CoPdPt7 (Fmm2) / PET-OMat-S (machine-learned potential) / Hill-averaged shear modulus GH 65.04 GPa / polycrystalline Young's modulus (Hill) 177.5 GPa / ω_max(Γ) of the simulation cell 195.4 cm^-1 / isotropic Poisson ratio (VRH) 0.364 / longitudinal sound speed in the polycrystalline material 4.042 km/s / polycrystalline shear wave velocity 1.867 km/s
Ti2Ga3(110) surface (P4/m), 13.2-Å-thick slab / HSE06 / computed energy band gap 0.0 eV
Sc4Cu2ZnAl(11-20) surface (R-3m), 4.6-Å-thick slab / r2SCAN / average nearest-neighbor distance 2.637 angstrom / extent of the slab's atomic coordinates along the surface normal 2.452 angstrom / smallest interatomic separation 2.570 angstrom
Sn3GeSi2 (I-4m2) / r2SCAN / lattice parameter a 4.278 angstrom / lattice constant c 18.15 angstrom / calculated density 4.847 g/cm3 / average nearest-neighbor distance 2.614 angstrom / mean bond length at the Ge site for 4-fold coordination 2.640 angstrom
Ra2MgSb2 (Ibam), Ge_Sb, 1 in every 12 substituted / r2SCAN / total spin moment per cell 1 μ_B / largest local spin magnetic moment μ_spin 0.330 μ_B
Ti6AlCdP (P-62c) / r2SCAN / density of electronic states g(E) within roughly 0.4 eV on either side of the Fermi level 1.014 states/eV per atom / energy of mixing ΔE_mix (reference states: Ti6Cd2P and Ti6Al2P, both in space group P-62m) 13.13 meV atom⁻¹
lead(II) oxide (P63mc), sheet, 2 monolayers / TASK (remark: doubtful) / conduction band minimum below the vacuum level 1.1 eV
Rb2LiRhH6 (P-3m1) / PET-OMat-S (machine-learned potential) / lowest Γ-point phonon frequency excluding acoustic modes (imaginary reported as negative) 56.31 cm^-1
Te2As2Se (R-3m) / rVV10 / average volume per atom 28 A^3/atom
ZnSnSbBi, (11-20) film, around 9 Å in thickness, indices relative to the ordered structure's axes / BEEF-vdW / computed energy band gap 0.0 eV
HfSbSe4 (C2/m), sheet, 4 monolayers / optB88-vdW / vacuum work function 6.1 eV
MgNiAu6 (P4/mmm), Cu_Ni, 1 in every 4 substituted / PBEsol / lattice parameter a 5.675 angstrom / lattice constant c 4.014 angstrom / ⟨dNN⟩ (dopant site, 12-fold coordination) 2.833 angstrom / volume change per atom 0.221 %